{"compound": "La2O3(0001) (hexagonal, hydroxylated, 10.0 OH/nm²)", "system": "adsorbed product of the step O-H* + SiH3(NiPr2) → O-SiH3* + HNiPr2, coverage 0.83 per nm²", "method": "r²SCAN on r²SCAN+rVV10 geometries", "remark": "one of several forms of this termination; the surface is metastable, as it has a lower form; the product may have lower forms", "ΔE_vac relative to the adsorbate-free surface [eV]": 0.22}
{"compound": "CoSi2", "space_group": "Fm-3m", "system": "Ir migration by the vacancy mechanism, starting from Ir on Si's site and a vacancy of Si, whose lowest pair has Ir moved to Co's site", "method": "PBEsol on r²SCAN geometries", "remark": "the same calculation in r2SCAN missed its lab check; an upper bound; a lower path may be missing", "diffusion activation energy at constant vacancy concentration [eV]": 1.66}
{"compound": "atomic Si adsorbed on Si-terminated tetragonal MoSi2(112) precovered with 14.5 O per nm²", "system": "1.24 nm² cell", "method": "r²SCAN+rVV10//rev-vdW-DF2", "remark": "the same calculation in rev-vdW-DF2 missed its lab check on clean surfaces; the surface itself rearranges; the layer rearranges into a higher form than its reference, and a lower one may exist; the layer has a lower arrangement that the search missed; may include a further rebuilding of the surface", "ΔE_form (ref. SiH4(g) and H2(g)) [eV]": 0.84, "adsorption energy relative to that on the clean surface (positive = destabilized) [eV]": 0.91}
{"compound": "cubic tungsten nitride WN", "space_group": "Pm-3m, No. 221", "system": "O_{i}, most stable site, O takes a site of N and pushes that atom out, O next to 4 W, host N displaced off the lattice sites", "method": "r²SCAN", "partial charge on oxygen from Bader analysis [e]": -1.25, "oxygen atomic volume V from Bader partitioning [Å³]": 10.2}
{"compound": "As2Se3 glass", "system": "reaction As-Se + HF → As-F + H-Se of one molecule with one As-Se bond, at one 2.43 Å bond picked for a low product, with the attacked As bonded to 3 Se, and the leaving Se to 2 As at an angle of 88° to the bond, at the transition state", "method": "r²SCAN+rVV10", "remark": "a learned potential made the glass; other bonds change too; the highest of 3 saddles", "Bader charge on the attacked As atom [e]": 0.60, "QTAIM charge of the leaving Se atom [e]": -0.18, "Bader charge of the fluorine from the molecule [e]": -0.74, "transferred-H Bader charge [e]": 0.17}
{"compound": "cubic Ru", "space_group": "Fm-3m, No. 225", "system": "under a constant hydrostatic tension of 2 GPa, in shear on (111) along [11-2], other stresses relaxed, stress and strain counted from the hydrostatic state", "method": "r²SCAN", "remark": "past the first instability in r2SCAN", "shortest interatomic distance d(Ru–Ru) at the highest stress for pairs that were neighbours before straining [angstrom]": 2.63, "length of the longest original Ru–Ru bond at the stress maximum [angstrom]": 2.98}
{"compound": "gas-phase reaction Ru(C2H5)Cp(CO)2 + C6H5OH → Ru(OC6H5)Cp(CO)2 + C2H6", "system": "second reactant: a molecular model of a phenolic hydroxyl; surface modeled: an oxidised carbon mask, or a resist", "method": "transition-state theory with Eckart tunneling on PBE0-D3(BJ)//ωB97X-D3(BJ)", "remark": "not checked against measurements", "log10 k at 100 °C (high-pressure limit, k in cm³ molecule⁻¹ s⁻¹)": -34.5, "log10 k at 200 °C (high-pressure limit, k in cm³ molecule⁻¹ s⁻¹)": -30.7, "log10 k at 300 °C (high-pressure limit, k in cm³ molecule⁻¹ s⁻¹)": -28.1, "log10 k at 400 °C (high-pressure limit, k in cm³ molecule⁻¹ s⁻¹)": -26.3}
{"compound": "β-Ga2O3", "space_group": "C2/m, No. 12", "system": "Li_{Ga}-Ti_{Ga} complex, charge 0, spin 1/2, on the Ga site with 4 O at a mean 1.84 Å and the Ga site with 6 O at a mean 2.00 Å, about C1 symmetry, nucleus: Ga with 6 O at 1.92 to 2.08 Å, 2.01 Å from the atom with the most spin", "method": "HSE06", "spin-up minus spin-down electron count in the atom's Voronoi cell [electrons]": -0.006, "net s-electron spin within the atom's projector augmented-wave sphere [electrons]": -0.003, "l = 1 component of the spin population in the atom's PAW sphere [electrons]": -0.006}
{"compound": "silicon nitride wet-etch step in which water, aided by H3PO4, cleaves the Si-N bond of the model cluster Si(NH2)2F-NHSiH3 in aqueous solution", "system": "3 further explicit waters, etchant at 1 mol/L, an alternative to the lowest path found, associative path", "method": "ωB97M-V/C-PCM//B3LYP-D4", "remark": "this method missed its lab check; ωB97M-V's Si-N barriers are far below those from measured etch rates", "Δ‡G at 25 °C (greatest increase from the reactants or any preceding local minimum) [kJ/mol]": 64.8}
{"compound": "clean (101) face of TiO2 in the anatase structure", "system": "C atom (bonded to H, N and C; one of 2 alike) of intact adsorbed pyrrole, coverage 0.86 per nm²", "method": "PBEsol ΔSCF on r²SCAN+rVV10 geometries", "C 1s core ionization energy (relative to the vacuum level of the surface with no adsorbate, calibrated using one experimental peak) [eV]": 290.39}
{"compound": "AlN(0001) slab with three F adatoms per four first-layer Al atoms", "system": "surface Al atom (bonded to 3 N, and to C of the adsorbate; 1.7 Å below the adsorbate-free surface's top heavy atom) beside intact adsorbed AlMe2Cl, coverage 1.00 per nm²", "method": "HSE06 ΔSCF on r²SCAN+rVV10 geometries", "remark": "its lab check passed, but had no case like this; the slab has an unscreened polarization field; the slab's own field lowers the top's lines by roughly 0.55 eV against the substrate's; at best metastable, as a reacted form is lower; a bond of the surface opens", "Al 2p3/2 CLS relative to the substrate component [eV]": 0.03}
{"compound": "gaseous YCl3(thf)", "system": "name: trichloro(tetrahydrofuran)yttrium", "method": "G0W0@ωB97X-D3(BJ)//ωB97X-D3(BJ)", "remark": "not checked against measurements", "binding energy of occupied level 13 counted down from the HOMO, degenerate levels counted once [eV]": 18.5, "binding energy of occupied level 14 counted down from the HOMO, degenerate levels counted once [eV]": 18.6, "binding energy of occupied level 15 counted down from the HOMO, degenerate levels counted once [eV]": 21.2, "binding energy of occupied level 16 counted down from the HOMO, degenerate levels counted once [eV]": 21.3, "binding energy of occupied level 17 counted down from the HOMO, degenerate levels counted once [eV]": 23.4, "binding energy of occupied level 18 counted down from the HOMO, degenerate levels counted once [eV]": 25.4}
{"compound": "Zr at the coincidence interface of Ir(111) with β-Si3N4(0001)", "system": "most stable site, one solute atom per 1.60 nm², matched at 25:3 surface cells, rotated by 30°, Si3N4 strained by 3.2% and 3.2%", "method": "r²SCAN", "remark": "an idealized interface, with no sites tried inside the Si3N4", "shortest Zr–N interatomic distance involving the solute [angstrom]": 2.18, "shortest Zr–Ir interatomic distance involving the solute [angstrom]": 2.51, "shortest Zr–Si interatomic distance involving the solute [angstrom]": 2.98, "Bader charge of solute Zr [e]": 2.12, "Voronoi cell volume of the Zr solute [Å³]": 14.5}
{"compound": "an extra W atom in amorphous TiB2", "system": "relaxed from the largest voids, mean over sites", "method": "r²SCAN", "remark": "not checked against measurements; a learned potential made the glass; the glass settled further at some sites; an estimate, as the glass settled further at some sites", "solution energy relative to bulk W [eV]": -0.19}
{"compound": "non-crystalline Ga-Zn oxide of metal composition Ga:Zn = 2:1", "system": "O atom (bonded to 2 Ga and 1 Zn; 3.20 Å from the defect) at an O vacancy (charge 0; the missing O was bonded to 3 Ga; nearest metals Ga at 1.4 Å, Ga at 2.2 Å, Ga at 2.8 Å, Zn at 3.3 Å and Ga at 3.3 Å)", "method": "HSE06 on r²SCAN geometries", "remark": "such values missed their lab check; a learned potential made the glass; the sign means little, as η is near 1", "¹⁷O quadrupole coupling C_Q (eQV_zz/h) [MHz]": 5.60}
{"compound": "ordered Hf0.5Zr0.5O2", "space_group": "Pc, No. 7", "system": "Si_{Hf}, net spin 0 μB at charge 0 and 1 μB at charge -1, in a metastable form at charge -1", "method": "DD-r²SCAN", "remark": "it has rearranged away from the named sites; the host also self-traps holes; such values missed their lab check", "vertical transition energy for radiative hole capture, initial charge state -1 [eV]": 4.54}